First-principles data

Formula & Space group & Case & Functional & Remark & Result \\
\hline
Au & Fm-3m & Rh on Au's site at the 1/2⟨110⟩ 60° dislocation, Burgers vector 1/2⟨110⟩, line along ⟨110⟩, glide plane (111), one defect per 8.7 Å of line & DFT-PBEsol & - & shortest interatomic distance to Rh in the bulk crystal 2.85 Å; Löwdin charge of Rh in the bulk -0.20 e \\
Mo & Im-3m, no. 229 & Rh_Mo at a ⟨100⟩-type edge dislocation, ⟨100⟩(011) slip system, dislocation line along ⟨011⟩, one defect every 8.9 Å along the dislocation & DFT-PBEsol & - & shortest interatomic distance to Rh in the bulk crystal 2.74 Å; Löwdin charge of Rh in the bulk 0.17 e \\
interstitial metal impurity, Rh, in hydrogenated amorphous Si with 10 at.% H & - & q = -1, average of the lowest-energy sites of the cells & DFT (r2SCAN) & this method missed its lab check; a learned potential made the glass & distance from Rh to its nearest neighbor 2.25 Å \\